According to hybrid DFT (HSE06), Mg₆Se₅S in P6̄2m, no. 189 (remark: doubtful: it includes the strain energy of another functional's geometry) has an energy of mixing from MgSe and MgS in the P63/mmc structure of 6.219 meV/atom.